First-principles data

Within r²SCAN+rVV10, a short-circuited Al(001)/BaTiO₃(001)/Al(001) capacitor with a tetragonal P4mm film (17 cation planes thick, ending in BaO, fcc Al strained to fit the film, started as one domain, polarity named as it started, planes counted from the interface that the polarization points away from) (remark: not checked against measurements; the film split into two opposed domains, so its polarization and field are only means; an electrode reconstructed) is found to have an out-of-plane polar cation-anion offset in cation plane 7 of 0.09 Å, an out-of-plane polar cation-anion offset in cation plane 8 of 0.08 Å, an out-of-plane polar cation-anion offset in cation plane 9 of 0.04 Å, an out-of-plane polar cation-anion offset in cation plane 10 of 0.01 Å, an out-of-plane polar cation-anion offset in cation plane 11 of -0.03 Å and an out-of-plane polar cation-anion offset in cation plane 12 of -0.08 Å.